Computed values

* tetragonal Ag₂KCs₂Br₇ (I4/mmm, No. 139): r2SCAN+rVV10 reflectance at a wavelength of 450 nm 2 %, reflectance at a wavelength of 550 nm 4 %, reflectance at a wavelength of 633 nm 23 %, reflectance at a wavelength of 650 nm 28 %